Simulation summary

Formula	System	Functional	Remark	Result
fluorinated (-111) surface of monoclinic HfO2 with 18.3 fluorine atoms per square nanometer	one impact of a neutral 25 eV Ar atom, normal incidence, trajectory passing 1.88 Å from a F atom 1.8 Å above the top and 1.18 Å from a F atom 1.2 Å above the top, slab at 0 K, depth measured down from the host's highest atom, negative above it	r2SCAN molecular dynamics	the total energy wasn't well conserved; one trajectory, not a mean	slab kinetic energy at 279.4 fs 8.22 eV; slab kinetic energy at 530.9 fs 5.93 eV
a-InGaO (In:Ga = 1:2)	O atom (neighbours Ga at 1.78 Å (which has 4 O), In at 1.97 Å (4 O); 2.92 Å from the defect) at an O vacancy (charge 0; the missing O was bonded to 2 In and 1 Ga; nearest metals In at 1.8 Å, Ga at 1.8 Å, In at 2.5 Å, Ga at 3.6 Å and Ga at 3.6 Å), 1 eV line broadening, absolute energy scale set by the measured peak of ZnO	r2SCAN with half a core hole	such values missed their lab check; a learned potential made the glass	oxygen K-edge photoabsorption onset (defined by σ reaching 0.25 Mb) 530.24 eV; O K-edge XAS intensity-weighted average energy (IWAE, 528–548 eV) 538.42 eV; X-ray absorption peak energy Ep (O K edge, 1st of 4 peaks) 531.0 eV; photon energy of O K-edge absorption peak 2 of 4 534.6 eV; O K-edge XAS peak energy E_peak (3rd of 4) 538.1 eV; O K-edge XAS peak position (4th of 4 peaks) 540.9 eV